tetragonal RbCaH2F (P4/mmm), +1.6% uniaxial strain parallel to [100] by PBEsol -> minimum optical phonon frequency ω_min at the Γ point (imaginary modes negative) 58.55 1/cm, average ε∞ 2.885, long-wavelength index of refraction (isotropic average) 1.698